Calculated properties

With LC-ωPBE-D3(BJ)/SMD//B3LYP-D4, we obtain for Si-C bond cleavage of the SiF3-CH2NH2 cluster by the HF2⁻ anion in aqueous solution (pristine or plasma-exposed low-k film model) (3 added explicit waters, c(etchant) = 1 mol/L, along the associative path) (remark: this method missed its lab check; no saddle was found, so a constrained structure stands in for it) a relative Gibbs energy of TS1 (Si-F formation, 25 °C, separated reactants taken as zero) of 10.3 kJ mol⁻¹.

Calculations on MoCl5 adsorbed on fluorinated rutile TiO2(110), with 5.2 terminal F and 5.2 bridging F per nm² (coverage 0.87 per nm², intact) with r2SCAN+rVV10 (remark: not checked against measurements; the gap nearly closes, so it's sensitive to the cell and method; depends on the slab's thickness; the surface is metastable, as it has a lower form) yield an E_slab+ads − E_slab − E_ads,free of -0.71 eV.

Calculations on an O atom (bonded to 1 In and 3 Zn; 3.57 Å from the defect) at interstitial H (charge +1; as a hydroxyl; nearest metals Zn at 2.3 Å, Ga at 2.6 Å, Ga at 2.7 Å, In at 2.9 Å and Zn at 2.9 Å) in amorphous indium gallium zinc oxide with an atomic ratio of In:Ga:Zn = 1:1:4 with r²SCAN (remark: such values missed their lab check; a learned potential made the glass; the sign means little, as η is near 1) yield a ¹⁷O C_Q of 2.80 MHz and an electric field gradient asymmetry parameter of 0.98.

With r2SCAN+rVV10, we obtain for the reaction Si-O + NH3 → Si-NH2 + H-O of one molecule with one Si-O bond in amorphous La2Si2O7 network (for cleavage of an individual 1.62 Å Si–O bond chosen for a low-lying transition state, target Si bearing 4 O, departing O shared by 1 Si and 2 La at 85° and 125° to that bond) (remark: barely checked against measurements; a learned potential made the glass; other bonds change too; probably about 0.2 eV too low, to judge by coupled cluster on molecules; the search is unsure in glasses with a metal; the highest of 3 saddles; includes the molecule's move from another atom, where it may react more easily; a higher saddle may lie on the way) an ETS − E(lowest state of the molecule beside the bond) of 1.54 eV.

With HSE06 ΔSCF on r2SCAN+rVV10 geometries, we obtain for an O atom (in C2H3O2; bonded to C; accepting an H bond from O) of reacted acetic acid (split into C2H3O2 (on Al) and H (on O)) on pristine am-Al2O3 surface (surface coverage 0.90 nm⁻²) (remark: one small patch, and a learned potential made the glass; other products may be lower) an O 1s binding energy (referenced to the vacuum level of the adsorbate-free surface, calibrated to one measured line) of 537.58 eV and an O 1s core-level shift with respect to the substrate line of 0.75 eV.

Calculations on a shorted metal-insulator-metal capacitor with NiAl(110) electrodes and a wurtzite AlN(0001) dielectric (8 cation planes thick, CsCl-type NiAl strained to fit the film, abrupt single-domain model, polarized from bottom to top, with one N moved from the film's outermost layer into the electrode at the top interface, one per 42 Å², neutral cell) with RPBE on r2SCAN+rVV10 geometries (remark: not checked against measurements; the electrode is strained by up to 6.0%; includes a slide or shear of the stack; includes the electrode's rearranging) yield an energy to remove that N from the film and insert it into the electrode of 4.06 eV.

Calculations on SiH2I2* dissociation into SiHI2* and H* on Si-terminated TaSi2(10-12) with 7.9 preadsorbed Br atoms per nm² (surface cell area 1.53 nm²) with RPBE//rev-vdW-DF2 (remark: the layer has a lower arrangement that the search missed; the surface itself rearranges; the layer rearranges into a higher form than its reference, and a lower one may exist; may include a further rebuilding of the surface; the barrier may be far too high, as the top wasn't joined to the reactant; no saddle, as the path falls straight to the products) yield an Ea,app along the proposed path (gas-phase reactant as reference) of 3.67 eV.

With LAK on r2SCAN geometries, we obtain for BP (F-43m) with a substitutional selenium concentration of 1.3×10²¹ cm⁻³ (3.12% of the phosphorus sublattice) (neutral dopants in a periodic supercell, undoped r2SCAN lattice parameters, without SOC) (remark: the same calculation in HSE06 missed its lab check) a calculated host band gap change from the same number of free electrons alone (jellium countercharge, no dopant atoms) of -0.011 eV, a conductivity effective mass of the undoped host with an equal electron concentration in jellium of 0.416 m_0 and an unscreened ωp of the jellium-compensated pristine host at equal electron concentration of 2.11 eV.